## cubic boron monoarsenide in #216, point defect Fe_i, net charge: +1, unpaired electrons: 3, free-carrier scattering omitted
PBEsol (partly with r²SCAN force constants) + T-matrix and Boltzmann transport results
remark: the same calculation in r2SCAN missed its lab check on dopants that give free carriers; leaves out scattering by the defect's spin or reorientation; rough, as its electronic state depends on the k-points; sensitive to a small gap between the defect's levels
threshold defect concentration (10% decrease in lattice thermal conductivity κ_lat, 300 K): 4.4e+17 cm^-3
threshold defect concentration (50% decrease in lattice thermal conductivity κ_lat, 300 K): 4.6e+18 cm^-3

## interstitial O near the interface of orthorhombic Hf0.5Zr0.5O2(100) on amorphous SiO2, 1.2 Å into the amorphous SiO2 from interface 1, bonded to 1 O + 1 Si at charge +2, bonded to 1 Hf + 1 Si at charge -2
hybrid DFT (HSE06) results
remark: one site in one model; includes a wider rearrangement of the stack; the defect moves or rebonds away from this site; its depth differs with its charge; this method missed its lab check; includes rebonding
ΔQ (+2/+1): 24.8 amu^½ Å

## reaction Mo(N(CH3)2)4(g) → Mo(s) + 8/3 CH3NCH2(g) + 2/3 N2(g) + 8/3 CH4(g)
ωB97M(2) with measured sublimation enthalpies results
remark: the same calculation in ωB97M-V missed its lab check
ΔH(298 K) of reaction: -0.93 eV

## clean Si(001)-2×1, strained by −3.0% in its plane, reaction Ga (second layer) + Si (top layer) → Ga (top layer) + Si (second layer) (direct exchange between the top two layers; the two bonded atoms swap places directly, with no adatom or vacancy to help), 2.22 nm² cell
rev-vdW-DF2//r²SCAN+rVV10 results
remark: not checked against measurements; the reference surface relaxed to a lower form
ΔE_r to the product at the lowest-energy site found: -0.56 eV

## rhodium aluminide in #221, point defect Zr_Rh, chemical potentials bounded by the elemental phases or spontaneous vacancy formation, competing compounds not considered
DFT (r2SCAN) results
remark: not checked against measurements; may not be converged with the cell's size
dissolution energy of Zr from bulk Zr (Rh-rich): 3.24 eV
dissolution energy of Zr from bulk Zr (Al-rich): 1.46 eV

## cerium-doped ZrO2 in the polar Pca2_1 phase, Ce on 12.5% of cation sites, ε = +2% (biaxial), (111) film, Zr28Ce4O64 SQS supercell, uniform P reversal, spacer and polar layers trading places
DFT (r2SCAN) results
remark: the same calculation in r2SCAN+rVV10 missed its lab check; real films switch at far lower fields
intrinsic coercive field from the maximum slope of the switching path, forward: 4.3 MV/cm
theoretical intrinsic coercivity from the steepest slope of the polarization-reversal path, backward: 3.7 MV/cm

## added Rh atom in a-Zn2SiO4, Fermi level in the centre of the gap
PBEsol on r²SCAN geometries results
remark: not checked against measurements; a learned potential made the glass
thermodynamically stable charge state: 1 e

## unmodified copper (100), ordered monolayer of the thiol C6HF5S (R-SH → RS* + ½ H2, R = pentafluorophenyl), grafting density 3.94 molecules/nm², 2 per simulation cell
r²SCAN+rVV10 on rev-vdW-DF2 geometries results
remark: not checked against measurements
bare-substrate work function: 4.69 eV

## a single Ti adatom at an A step (with a square microfacet) of Ag(111)
r²SCAN+rVV10 results
remark: this method missed its lab check on metal adatoms; one such structure, met by chance
ΔE_ads relative to the free atom, after incorporation into or rearrangement of the surface: -3.645 eV

## the gas-phase dissociative ionization e⁻ + FeCpMe(CO)2 → FeCp(CO)2 + CH3⁺ + 2 e⁻
B2GP-PLYP-D3(BJ)//ωB97X-D3(BJ) results
remark: not checked against measurements; spin-contaminated
thermodynamic energy threshold E_thr at 0 K: 11.86 eV

## amorphous multicomponent oxide with In, Ga and Zn cations in a mole ratio of 3:1:1, metal with a share of the trapped electrons at interstitial H (charge -1; with two electrons trapped on metals)
HSE06 ΔSCF on r²SCAN geometries results
remark: not checked against measurements; a learned potential made the glass; most sites may ionize in a larger cell; some sites aren't minima in HSE06; some sites include a lasting rearrangement of the glass; most sites are probably less stable than at charge +1
Zn 2p binding energy shift scatter (1σ, 8 sites where the selected atom is Zn): 0.21 eV

## HfZrO4 in Pc, Ti on Hf's site, net spin 1 μB at charge +1 and 0 μB at charge 0
DFT (r2SCAN) results
remark: the same atoms are lower as another defect; one charge would lose its carrier to a band; such values missed their lab check
effective mode energy in charge state +1, one-dimensional +1/0 configuration coordinate: 27 meV
energy released on relaxing charge state 0 from the equilibrium geometry of charge state +1 to its own: 1.09 eV
Huang–Rhys S of the final charge state 0 after a vertical transition at the geometry of charge state +1: 27
effective mode energy in charge state 0, one-dimensional +1/0 configuration coordinate: 34 meV
emission bandwidth at 0 K for electron capture by a center of charge +1: 0.57 eV

## a-InGaO (In:Ga = 1:5), nearest metal to an H on metal at an O vacancy holding one H (charge +1)
r²SCAN ΔSCF results
remark: not checked against measurements; a learned potential made the glass; some sites aren't minima in HSE06; some sites include a lasting rearrangement of the glass
Ga 2p binding energy shift scatter (1σ, 24 sites where the selected atom is Ga): 0.34 eV

## NiCl2(10-14) with one added NiCl2 unit, reaction Ni* + DME(g) → Ni(DME)* (DME = 1,2-dimethoxyethane) at the added Ni atom (originally bonded to 4 Cl), 1.44 nm² cell
HSE06-D3(BJ)//r²SCAN+rVV10 results
remark: not checked against measurements
ligand uptake energy (negative = exothermic): -1.60 eV

## amorphous Ga-Zn oxide (Ga:Zn = 1:1), O atom (neighbours Ga at 1.82 Å (which has 4 O), Ga at 1.90 Å (3 O), Zn at 1.96 Å (4 O); 3.5 Å from the defect) at an O vacancy (charge 0; the missing O was bonded to 3 Ga; nearest metals Ga at 1.5 Å, Ga at 1.9 Å, Ga at 2.1 Å, Zn at 3.2 Å and Zn at 3.6 Å), 1 eV broadening, energy scale calibrated to ZnO's measured peak
r²SCAN with half a core hole results
remark: not checked against measurements; a learned potential made the glass; includes a lasting rearrangement of the glass
σ_peak of the O K-edge absorption (single peak): 1.35 Mb

## Re_5 cluster on 1L-WS2, most favorable adsorption geometry found, cluster unreacted with the surface
DFT (PBEsol) results
remark: the same calculation in r2SCAN+rVV10 missed its lab check; rests on an intact structure that is metastable against reacting with the surface
energy required to break up into separate 3- and 2-atom clusters on the surface: 5.79 eV

## clean GaSb(110), neutral Zn atom on Ga's site, 1.58 nm² cell
HSE06-D3(BJ)//r²SCAN+rVV10 results
remark: r2SCAN+rVV10 missed its lab check; its electronic state is in doubt
segregation energy from the sixth atomic layer to the top atomic layer, negative if favourable: -0.03 eV
ΔE_seg(L6→L2), negative for favourable segregation: 0.02 eV
6th-to-3rd-layer segregation energy, negative when segregation is favoured: -0.01 eV
ΔE_seg (L6 → L4), <0 favourable: -0.02 eV

## intergranular diffusion of Cl along the Σ5 (310)[001] symmetrical tilt boundary in fcc Rh
RPBE results
remark: the same calculation in r2SCAN missed its lab check
segregation energy referenced to the solute's lowest-energy site in bulk Rh (negative values favor segregation): -1.45 eV

## reaction Al(acac)I* → Al(acac)* + I* on Al/Cu-terminated η2-CuAl(001) (axes b < c < a), acac: acetylacetonate
RPBE//rev-vdW-DF2 results
activation energy from the adsorbed reactant: 0.66 eV

## α-quartz SiO2 in P3221, N on O's site next to interstitial Na, charge -1, spin 1/2, about C1 symmetry, nucleus: O with 2 Si at 1.60 to 1.66 Å, 1.66 Å from the atom with the most spin
DD-PBE0 on HSE06 geometries results
remark: this charge is never the stable one
isotropic hyperfine interaction with the oxygen-17 nucleus: -29.6 MHz
uniaxial hyperfine constant b of the oxygen-17 nucleus (A∥ = a + 2b): -4.23 MHz
¹⁷O NQCC: -5.51 MHz
net spin within the atom's Voronoi cell: 0.031 electrons

## antipolar orthorhombic (Pbca) Hf0.5Zr0.5O2 with Sr on 3.12% of the cation sites and compensating vacancies on 1.56% of the O sites, clamped to the polar phase's (001) plane at 0% biaxial strain, in its own lowest orientation, one quasi-random Zr16Hf15SrO63 cell
DFT (r2SCAN) results
remark: not checked against measurements
shortest pseudocubic lattice parameter: 5.057 angstrom
intermediate pseudo-cubic cell parameter: 5.098 angstrom
largest pseudocubic lattice parameter: 5.278 angstrom

## zinc-blende gallium monoarsenide in #216, chromium hopping between interstitial positions, path: the lowest for long-range travel, charge +1
hybrid DFT (HSE06) results
migration energy ΔE_m: 0.48 eV

## Ge(100)-(2×1) with H-Ge-Ge-H surface dimers, reaction Ge-H* + GaMe3 → Ge-Me* + GaHMe2 (ligand's swap with surface hydrogen), A = 1.28 nm² per surface cell
RPBE//r²SCAN+rVV10 results
remark: not checked against measurements
adsorption energy before reaction, E(adsorbed) − E(separated): 0.37 eV
reaction energy from separated reactants to separated products: 0.09 eV
product-complex energy relative to the separated reactants (products adsorbed, not yet desorbed): 0.57 eV
desorption energy of the gas-phase product: -0.47 eV

## gaseous Ti2(hmds)2(C3H9NSi)2(NMe2)2 (C3H9NSi has SMILES C[Si](C)(C)[N-2]), from the crystal with space group C2/c, 2 formula units per primitive cell
r²SCAN on an unrelaxed geometry taken from a crystal results
ΔE(S = 0 → S = 1): 229 kJ mol⁻¹
ΔE(S = 0 → S = 2): 569 kJ mol⁻¹
ΔE(S = 0 → S = 3): 989 kJ mol⁻¹